| crystal | space group | system | theory | remark | result |
|---|---|---|---|---|---|
| SnInSb(11-20) surface | #160 | 4.2 Å thin film | r²SCAN | - | E_surf 0.38 J m-2 |
| TlAuBr₄ | #12 | isolated sheet, thickness of 4 layers | r²SCAN | - | ionization potential 6.91 eV |
| GaInLiNaS₄ | #82 | - | HSE | - | calculated bandgap 3.64 eV |
| W2Mo5 | I4/mmm | neutral W-on-Mo antisite (next to 8 W), 35-atom cell, W-rich | HSE | doubtful: it includes the strain energy of another functional's geometry | formation enthalpy 0.04 eV |
| MgCu2SbS4 | I-42m | Au substituting for Cu, 1 in 8 | r²SCAN | - | substitutional energy 0.72 eV |
| Zn₃NiZr₄ | #123 | - | r²SCAN | - | lattice parameter along the a axis 3.286 Å; lattice parameter c 13.21 Å |
| ScGe | Pnma | (001) surface, 5.4 Å film | r²SCAN+SOC | - | E_surf 1.65 J m-2 |
| Bi₂In₆Co(10-10) surface | #189 | 20.7 Å thin film | vdW-DF3-opt1 | - | calculated bandgap 0.00 eV |
| AlAg₂SrSe₄ | #23 | - | GGA-PBEsol | - | volume per atom 23.8 Å^3/atom |
| PdMo₂Hf₃ | #65 | neutral molybdenum on the palladium site, cell size N_atoms = 24 | HSEsol | - | near-Fermi-level density of states (DOS, window half-width ≈ 0.4 eV) 0.888 states/eV per atom |
| CaSb₃ | #12 | neutral interstitial oxygen atom, 32-atom supercell, Sb-rich conditions | r²SCAN | doubtful: the cells may differ in a second way, such as a distortion that only some of them made, so their differences needn't come from the stated change | formation enthalpy -2.97 eV |
| CuCa₂O₃ | #71 | chlorine on the oxygen site (next to 2 Cu), substitution level 1/15 | LDA | - | near-Fermi-level density of states (DOS, window half-width ≈ 0.4 eV) 0.160 states/eV per atom |